Computed values

formula & space group & system & method & remark & substitution energy [eV] \\
\hline
orthorhombic AuAlS$_{2}$ & Ibam & Cd at the Al position, 1 out of 8 & r2SCAN-L & doubtful: it includes the strain energy of another functional's geometry & 2.13 \\
B20 NiSi & P213 & Ti substituting for Ni, 1 in 16 & DFT-r2SCAN & - & -0.30 \\
fct CoPt & - & Mo at the Co position, 1 out of 16 & DFT-r2SCAN & - & -0.28 \\
Ca3WN3 & P63/m & P substituting for N, 1 in 12 & DFT-HSE06 & - & 0.93 \\
monoclinic RbCuO$_{2}$ & C2/c & Cs at the Rb position, 1 out of 8 & DFT-PBEsol & - & 0.00 \\
rhombohedral Si$_{7}$CGe$_{6}$ & R3 & B at the Si position (site 3 of 3), 1 out of 14 & DFT (LDA) & - & 0.78 \\
Ta2WMoSe8 & P3m1 & Sb substituting for Ta (site 2 of 2), 1 in 6 & r2SCAN+D3(BJ) & doubtful: it includes the strain energy of another functional's geometry & 4.20 \\
trigonal Pd$_{2}$In$_{3}$ & P$\bar{3}$m1 & Mo at the In position (11-fold site), 1 out of 18 & DFT-HSE06 & doubtful: it includes the strain energy of another functional's geometry & 2.65 \\